{"compound": "trigonal WSnS3Te", "space_group": "P3m1", "method": "DFT (PBE)", "density of states within about 0.2 eV of the Fermi level [states/eV per atom]": 0.153}
{"compound": "orthorhombic CoFe", "space_group": "Cmmm", "system": "-3% biaxial strain in the (001) plane", "method": "DFT (PBE)", "density of states within about 0.2 eV of the Fermi level [states/eV per atom]": 0.891, "spin polarisation near the Fermi level [%]": -60.11, "largest spin moment on one atom [μB]": 2.546, "energy relative to the unstrained cell [meV/atom]": 26.71, "mean in-plane stress, positive in tension [GPa]": -13.03, "experiment": "unstrained CoFe (ordered CsCl type, Pm-3m): ordered moment 3.05 μB (for Fe, approximate)"}
{"compound": "Li2ZnAl", "space_group": "Fm-3m", "method": "DFT (PBEsol)", "density of states within about 0.2 eV of the Fermi level [states/eV per atom]": 0.267}
{"compound": "orthorhombic selenium (Se)", "space_group": "Pbam", "method": "r2SCAN+rVV10", "density of states within about 0.2 eV of the Fermi level [states/eV per atom]": 0.468}
{"compound": "rhombohedral MgSnSb2", "space_group": "R3m", "system": "on the lattice of MgSnBi2", "method": "r2SCAN meta-GGA", "remark": "doubtful", "density of states within about 0.2 eV of the Fermi level [states/eV per atom]": 0.138}
{"compound": "rhombohedral AgAl", "space_group": "R-3m", "method": "RPBE", "density of states within about 0.2 eV of the Fermi level [states/eV per atom]": 0.349, "mean Fermi velocity [10⁵ m/s]": 10.27}
{"compound": "ZrSnSe2Te2", "system": "two-dimensional crystal, +2.4% uniaxial strain along a shortest lattice vector", "method": "DFT (PBE)", "remark": "doubtful", "density of states within about 0.2 eV of the Fermi level [states/eV per atom]": 0.313}
{"compound": "LiPt6Mg", "space_group": "P4/mmm", "system": "on the lattice of LiPt6Zn", "method": "DFT (PBE)", "density of states within about 0.2 eV of the Fermi level [states/eV per atom]": 0.696}
{"compound": "orthorhombic Pb2Si", "space_group": "Imm2", "method": "DFT (PBE)", "density of states within about 0.2 eV of the Fermi level [states/eV per atom]": 0.216}
{"compound": "FeB-type titanium monoboride", "method": "DFT (PBEsol)", "density of states within about 0.2 eV of the Fermi level [states/eV per atom]": 0.497}
{"compound": "Nb3Mo3Al2", "space_group": "Pmm2", "system": "-0.8% uniaxial strain along [100]", "method": "DFT (PBEsol)", "density of states within about 0.2 eV of the Fermi level [states/eV per atom]": 0.893, "energy relative to the unstrained cell [meV/atom]": 1.081, "uniaxial stress, positive in tension [GPa]": -2.501}
{"compound": "orthorhombic ordered Zr0.5Ti0.5Si", "space_group": "Pmmn", "system": "at 12 GPa", "method": "DFT (PBE)", "density of states within about 0.2 eV of the Fermi level [states/eV per atom]": 0.356}
{"compound": "cubic perovskite lanthanum titanium trioxide", "system": "at 4 GPa", "method": "PBE+rVV10L", "density of states within about 0.2 eV of the Fermi level [states/eV per atom]": 0.408}
{"compound": "TiMo", "space_group": "Cmmm", "system": "+0.5% biaxial strain in the (001) plane", "method": "DFT (PBEsol)", "density of states within about 0.2 eV of the Fermi level [states/eV per atom]": 1.187, "mean Fermi velocity [10⁵ m/s]": 4.456}
{"compound": "TaNbP2", "space_group": "Pmm2", "system": "+5.4% shear strain between [001] and [010]", "method": "DFT (PBE)", "density of states within about 0.2 eV of the Fermi level [states/eV per atom]": 0.191}
{"compound": "NbC", "space_group": "P63/mmc", "method": "DFT (PBEsol)", "density of states within about 0.2 eV of the Fermi level [states/eV per atom]": 0.456, "mean Fermi velocity [10⁵ m/s]": 5.881}
{"compound": "Na6ZnGe2", "space_group": "C2/m", "method": "r2SCAN meta-GGA", "density of states within about 0.2 eV of the Fermi level [states/eV per atom]": 0.042}
{"compound": "Ni2Cu3Al3", "space_group": "P-6m2", "method": "DFT (PBE)", "density of states within about 0.2 eV of the Fermi level [states/eV per atom]": 0.487}
{"compound": "cubic lanthanum manganite", "system": "at 12 GPa", "method": "DFT-LDA", "density of states within about 0.2 eV of the Fermi level [states/eV per atom]": 0.294, "spin polarisation near the Fermi level [%]": -21.13, "largest spin moment on one atom [μB]": 2.723, "experiment": "LaMnO3 (orthorhombic, Pnma) at ambient pressure: ordered moment 3.7 μB (for Mn, 4.2 K)"}
{"compound": "PdTaNbS6", "system": "two-dimensional crystal", "method": "r2SCAN+rVV10", "density of states within about 0.2 eV of the Fermi level [states/eV per atom]": 0.154}
{"compound": "A15 Nb3Pt", "space_group": "Pm-3n", "system": "+2% biaxial strain in the (001) plane", "method": "DFT (PBEsol)", "density of states within about 0.2 eV of the Fermi level [states/eV per atom]": 1.238, "energy relative to the unstrained cell [meV/atom]": 18.22, "mean in-plane stress, positive in tension [GPa]": 8.466}
{"compound": "rhombohedral AgCu2Ti2", "space_group": "R3m", "method": "DFT (PBE)", "density of states within about 0.2 eV of the Fermi level [states/eV per atom]": 1.060, "Drude plasma energy (mean over directions) [eV]": 4.402, "Drude plasma energy (in the basal plane) [eV]": 4.698, "Drude plasma energy (along c) [eV]": 3.742, "resistivity times mean free path, ρλ (mean over directions) [10⁻¹⁶ Ω m²]": 9.198, "resistivity times mean free path, ρλ (in the basal plane) [10⁻¹⁶ Ω m²]": 8.065}
{"compound": "tetragonal Na2BaNBr", "space_group": "P4/mmm", "system": "+3% biaxial strain in the (110) plane, other dimensions held", "method": "DFT (PBEsol)", "density of states within about 0.2 eV of the Fermi level [states/eV per atom]": 0.306, "energy relative to the unstrained cell [meV/atom]": 9.334, "mean in-plane stress, positive in tension [GPa]": 1.966}
{"compound": "cubic tungsten carbide (WC)", "space_group": "Fm-3m", "system": "-1.5% biaxial strain in the (110) plane, other dimensions held", "method": "DFT (PBE)", "density of states within about 0.2 eV of the Fermi level [states/eV per atom]": 0.505, "energy relative to the unstrained cell [meV/atom]": 12.72, "mean in-plane stress, positive in tension [GPa]": -13.82}
{"compound": "SnSi4C3Ge2", "space_group": "R3m", "system": "at 8 GPa", "method": "r2SCAN meta-GGA", "density of states within about 0.2 eV of the Fermi level [states/eV per atom]": 0.119}
{"compound": "tetragonal KLaTa2O6", "space_group": "P4/mmm", "method": "DFT (PBEsol)", "density of states within about 0.2 eV of the Fermi level [states/eV per atom]": 0.269}
{"compound": "tetragonal SbAl2PAs2", "space_group": "I-4m2", "system": "at 2 GPa", "method": "r2SCAN meta-GGA", "density of states within about 0.2 eV of the Fermi level [states/eV per atom]": 0.308}
{"compound": "tetragonal In2AsF", "space_group": "P4/nmm", "method": "DFT-LDA", "density of states within about 0.2 eV of the Fermi level [states/eV per atom]": 0.326}
{"compound": "tetragonal LaVO2S", "space_group": "P4/mmm", "method": "r2SCAN meta-GGA", "density of states within about 0.2 eV of the Fermi level [states/eV per atom]": 0.401, "spin polarisation near the Fermi level [%]": 84.15}
{"compound": "cubic SrPb3", "space_group": "Pm-3m", "method": "SCAN", "density of states within about 0.2 eV of the Fermi level [states/eV per atom]": 0.331}
{"compound": "monoclinic CoPt2NiSi4", "space_group": "Pm", "method": "MS2", "density of states within about 0.2 eV of the Fermi level [states/eV per atom]": 0.288}
{"compound": "ZrNbSi2", "space_group": "Pmmm", "method": "DFT (PBEsol)", "density of states within about 0.2 eV of the Fermi level [states/eV per atom]": 0.570, "mean Fermi velocity [10⁵ m/s]": 5.156}